First-principles data

crystal; space group; system; method; remark; result
Zn adatom on free-standing O-doped 1H-MoS2 monolayer (one upper-face S replaced by O); -; -; rev-vdW-DF2 on r2SCAN+rVV10 geometries; the same calculation in r2SCAN+rVV10 missed its lab check; "adsorption energy at the most stable site, relative to the isolated atom (positive = bound) 0.27 eV; saddle-point energy for permeation relative to the free atom 5.34 eV; energy at the most stable site relative to an adatom on the pristine sheet -0.12 eV; transition-state energy for passing through the sheet, relative to an adatom on the pristine sheet 5.49 eV"
Mo; Im-3m; Al-Al pair (Al on Mo's site), 108-site supercell, 2.76 Å apart, on lattice sites 2.73 Å apart, sharing no host neighbours; PBEsol on rescaled r2SCAN geometries; the same calculation in r2SCAN missed its lab check on indium's pairs in Cu and Ag; pair binding energy (positive when binding is favorable) -0.329 eV
single Ag adatom on free-standing pristine monolayer h-BN under 4% biaxial tensile strain; -; -; r2SCAN+rVV10; this method missed its lab check; "adsorption energy at the most stable site, relative to the isolated atom (positive = bound) 0.32 eV; saddle-point energy for permeation relative to the free atom 7.22 eV; energy change on moving one Ag atom from the bulk to its most stable site 2.85 eV; saddle-point energy for Ag permeation through the sheet, relative to bulk Ag 10.38 eV"
one cobalt atom on free-standing monolayer 1H-WS2 with one tungsten vacancy; -; -; r2SCAN+rVV10; this method missed its lab check; "adsorption energy at the most stable site, relative to the isolated atom (positive = bound) 7.84 eV; energy change on moving one Co atom from the bulk to its most stable site -2.94 eV; energy at the most stable site relative to an adatom on the pristine sheet -5.69 eV"
isolated Fe atom on a suspended pristine 1T-PtS2 monolayer; -; -; rev-vdW-DF2 on r2SCAN+rVV10 geometries; the same calculation in r2SCAN+rVV10 missed its lab check; "adsorption energy at the most stable site, relative to the isolated atom (positive = bound) 3.17 eV; saddle-point energy for permeation relative to the free atom -1.40 eV"
one Ni atom on free-standing monolayer 1H-MoSe2 with one Mo vacancy; -; -; HSE06+rVV10 on r2SCAN+rVV10 geometries; the same calculation in r2SCAN+rVV10 missed its lab check; "adsorption energy at the most stable site, relative to the isolated atom (positive = bound) 6.53 eV; saddle-point energy for permeation relative to the free atom -6.37 eV; energy at the most stable site relative to an adatom on the pristine sheet -4.55 eV; transition-state energy for passing through the sheet, relative to an adatom on the pristine sheet -4.39 eV"
Cu adatom on freestanding 1H-MoS2 (monolayer, ε = 4% biaxial tension) with one S vacancy on each side, nearest to each other; -; -; HSE06+rVV10 on r2SCAN+rVV10 geometries; the same calculation in r2SCAN+rVV10 missed its lab check; "adsorption energy at the most stable site, relative to the isolated atom (positive = bound) 3.49 eV; saddle-point energy for permeation relative to the free atom -2.57 eV; energy at the most stable site relative to an adatom on the pristine sheet -1.50 eV; transition-state energy for passing through the sheet, relative to an adatom on the pristine sheet -0.58 eV"
lone Au atom on free-standing graphene with a single C vacancy, strained by +6% biaxially; -; -; rev-vdW-DF2 on r2SCAN+rVV10 geometries; the same calculation in r2SCAN+rVV10 missed its lab check; "adsorption energy at the most stable site, relative to the isolated atom (positive = bound) 4.05 eV; saddle-point energy for permeation relative to the free atom -3.35 eV; energy at the most stable site relative to an adatom on the pristine sheet -3.54 eV; transition-state energy for passing through the sheet, relative to an adatom on the pristine sheet -2.84 eV"
single-atom Mn on a suspended graphene sheet with a 4O-substituted divacancy rim; -; -; RPBE on r2SCAN+rVV10 geometries; the same calculation in r2SCAN+rVV10 missed its lab check; "adsorption energy at the most stable site, relative to the isolated atom (positive = bound) 0.38 eV; saddle-point energy for permeation relative to the free atom 0.38 eV; energy at the most stable site relative to an adatom on the pristine sheet -0.61 eV; transition-state energy for passing through the sheet, relative to an adatom on the pristine sheet 0.14 eV"
Cu; Fm-3m; Zr-C pair (Zr on Cu's site and interstitial C), 108-site supercell, 2.42 Å apart, sharing 3 host neighbours, C beside 6 Cu; PBEsol on rescaled r2SCAN geometries; not checked against measurements; pair binding energy (positive when binding is favorable) 0.444 eV
Ir single atom on suspended monolayer h-BN with a single V_B defect; -; -; rev-vdW-DF2 on r2SCAN+rVV10 geometries; the same calculation in r2SCAN+rVV10 missed its lab check; "adsorption energy at the most stable site, relative to the isolated atom (positive = bound) 9.65 eV; saddle-point energy for permeation relative to the free atom -7.52 eV; energy at the most stable site relative to an adatom on the pristine sheet -8.65 eV; transition-state energy for passing through the sheet, relative to an adatom on the pristine sheet -6.53 eV"
single Mo atom on freestanding 1H-WSe2 monolayer with two adjacent Se vacancies in the top Se layer; -; -; RPBE on r2SCAN+rVV10 geometries; the same calculation in r2SCAN+rVV10 missed its lab check; "adsorption energy at the most stable site, relative to the isolated atom (positive = bound) 3.71 eV; energy at the most stable site relative to an adatom on the pristine sheet -3.46 eV"
one Zr atom on free-standing graphene with a six-atom hole (one ring) whose 6 rim atoms are replaced by O; -; -; r2SCAN+rVV10; "this method missed its lab check; a lower state that displaces an atom of the sheet isn't counted"; "adsorption energy at the most stable site, relative to the isolated atom (positive = bound) 5.22 eV; energy change on moving one Zr atom from the bulk to its most stable site 0.74 eV; energy at the most stable site relative to an adatom on the pristine sheet -3.35 eV"
isolated Ag atom on substrate-free 1H-WS2 single layer with a through-thickness S divacancy, one S atom missing from each face at the same lateral site; -; -; RPBE on r2SCAN+rVV10 geometries; the same calculation in r2SCAN+rVV10 missed its lab check; "adsorption energy at the most stable site, relative to the isolated atom (positive = bound) 1.11 eV; saddle-point energy for permeation relative to the free atom 4.44 eV; energy at the most stable site relative to an adatom on the pristine sheet -1.08 eV; transition-state energy for passing through the sheet, relative to an adatom on the pristine sheet 4.47 eV"
Ir; Fm-3m; Al-Al pair (Al on Ir's site), 108-site supercell, 2.82 Å apart, on lattice sites 2.72 Å apart, sharing 4 host neighbours; RPBE on rescaled r2SCAN geometries; the same calculation in r2SCAN missed its lab check on indium's pairs in Cu and Ag; pair binding energy (positive when binding is favorable) -0.144 eV
Al adatom on free-standing 1L 1H-WSe2 with a WSe6 nanopore (one W and all six Se bonded to it absent); -; -; r2SCAN+rVV10; "this method missed its lab check; the empty opening is metastable"; "adsorption energy at the most stable site, relative to the isolated atom (positive = bound) 6.33 eV; energy change on moving one Al atom from the bulk to its most stable site -2.59 eV; energy at the most stable site relative to an adatom on the pristine sheet -5.38 eV"